First-principles data

Calculations on an unsupported Ø 0.56 nm nanowire with [111] axial orientation, made of OsSi (osmium monosilicide) [Pm3̄m] (10 atoms per unit cell, composition Os₅Si₅) with DFT-r2SCAN (remark: partly reconstructed from the ideal cut; magnetic here, unlike the bulk, perhaps spuriously) yield a mean bond-length relaxation (d_relaxed − d_ideal)/d_ideal from the ideal cut of 0.0 % and a largest center-to-center distance between atoms across the nanowire of 4.6 Å.
Calculations on a free-standing 0.76 nm diameter [100] nanowire of Cu3Al [Pmmn] (with the a axis shorter than b, 16 atoms per repeat, as Al4Cu12) with DFT-r2SCAN yield a mean bond-length relaxation (d_relaxed − d_ideal)/d_ideal from the ideal cut of -0.5 % and a largest center-to-center distance between atoms across the nanowire of 6.6 Å.
Calculations on a free-standing 0.95 nm diameter [001] nanowire of PtSi [Pnma] (28 atoms per repeat, as Pt14Si14) with DFT-r2SCAN (remark: partly reconstructed from the ideal cut) yield a mean bond-length relaxation (d_relaxed − d_ideal)/d_ideal from the ideal cut of -0.9 % and a largest center-to-center distance between atoms across the nanowire of 8.8 Å.
Calculations on an unsupported Ø 0.96 nm nanowire with [100] axial orientation, made of AuAl₂ (purple gold) [Fm3̄m] (24 atoms per unit cell, composition Al₁₆Au₈) with DFT-r2SCAN yield a mean bond-length relaxation (d_relaxed − d_ideal)/d_ideal from the ideal cut of -0.6 % and a largest center-to-center distance between atoms across the nanowire of 8.6 Å.